DFT results

Q: What does r²SCAN give for O20 Sc1 Zr9 (space group P1)?
A: The magnetic moment per atom is 0.03 μ_B/atom.